## MgMnMo2O8 (space group P2), +1% biaxial strain in the (010) plane
PBEsol results
atomic volume: 11.0 Å^3/atom

## Ca1 O4 Sr1 Ti1 (space group Cmcm, orthorhombic)
HSE06 results
remark: doubtful
harmonic mean of the directional hole effective masses: 1.366 m0